Computed values

Within rev-vdW-DF2, the band of the antisymmetric N-H stretch of NH2 bonded to Si (one mode per cell) at the reacting site before the step N-HfCl3* + N2H4 → N-HfCl2(NHNH2)* + HCl (earlier: HfCl4 binds at N-H and loses Cl as HCl) on β-Si3N4(0001) functionalized with NH2 at 6.0/nm² and NH at 6.0/nm² (1.5 nm² supercell) is found to have an average length of the stretching bonds of 1.018 Å.
The band of the antisymmetric C-H stretch of CH3 bonded to O (2 modes per cell) at the reacting site before the step OMe* → H2C=O* + H* (earlier: OMe is adsorbed alone) on adsorbate-free Mo(110) (1.1 nm² supercell) was studied in rev-vdW-DF2, where its average length of the stretching bonds equals 1.101 Å.
Within r2SCAN+rVV10, the band of the C-C stretch of CH3 bonded to C (mixed with the rock of CH3 bonded to C; the highest in wavenumber of 3 such; one mode per cell) at the reacting site after the step Si-H* + Hf(NEtMe)4 → Si-Hf(NEtMe)3* + HNEtMe on Si(100)-(2×1) with the dangling bond of each dimer atom saturated by H (1.2 nm² supercell) (remark: the product may have lower forms) is found to have an average length of the stretching bonds of 1.526 Å, a bond-parallel Cartesian force constant k∥ between the two bonded atoms of 17.5 eV/Å² and a contribution of the assigned motion to the band of 33 %.
Within r2SCAN+rVV10, the band of the Si-O stretch of O bonded to Hf and Si (mixed with the Hf-O stretch of O bonded to Hf and Si; one mode per cell) at the reacting site after the step O-H* + HfCp(NMe2)3 → O-Hf(C5H5)(NMe2)2* + HNMe2 on α-cristobalite SiO2(101) with a single-silanol density of 4.9 nm⁻² (1.6 nm² supercell) (remark: the product may have lower forms) is found to have an average length of the stretching bonds of 1.598 Å, a bond-parallel Cartesian force constant k∥ between the two bonded atoms of 27.9 eV/Å² and a contribution of the assigned motion to the band of 74 %.
Within rev-vdW-DF2, the band of the Ge-H stretch of GeH bonded to three Ge (one mode per cell) at the reacting site after the step SiH2Cl2(g) → SiHCl2* + H* (at the two atoms of one dimer (bare Ge and bare Ge)) on clean Ge(001)-2×1 (2.6 nm² cell) (remark: the product may have lower forms) is found to have an average length of the stretching bonds of 1.561 Å.
The band of the O-H stretch of hydrogen-bonded OH bonded to Si (one mode per cell) at the reacting site after the step O-Si(SiCl3)Cl2* + H2O → O-Si(SiCl3)Cl(OH)* + HCl (earlier: Si2Cl6 binds at O-H and loses Cl as HCl; SiCl3 = trichlorosilyl) on amorphous InGaZnO4 with a surface OH density of 6.9 nm⁻² (1.2 nm² supercell) was studied in GGA-PBEsol (remark: one small patch, and a learned potential made the glass; another conformer than in r2SCAN+rVV10; the product may have lower forms), where its average length of the stretching bonds equals 1.025 Å.
Within rev-vdW-DF2, the band of the C-O stretch of CO bonded to three Rh (one mode per cell) at the reacting site after the step CoCp(CO)2 → Co(C5H5)(CO)* + CO* on adsorbate-free Rh(111) (1.0 nm² supercell) (remark: the product may have lower forms) is found to have an average length of the stretching bonds of 1.198 Å.
Within rev-vdW-DF2, the band of the symmetric Ru-N stretch of N bonded to two C and two Ru (mixed with the motion of the slab's own bonds; one mode per cell) at the reacting site before the step NMe2* → NMe* + CH3* (earlier: NMe2 is adsorbed alone) on adsorbate-free Ru(0001) (1.0 nm² supercell) is found to have an average length of the stretching bonds of 2.142 Å.